DFT results

1. PtAu (P4/mmm): optB88-vdW Debye temperature from elastic constants 171.7 K
2. NiPdSi2 (#31): SevenNet-0 (machine-learned potential) (remark: doubtful: it relaxed to a cell whose proportions differ from the given one's by over 8%) bulk elastic modulus 150 GPa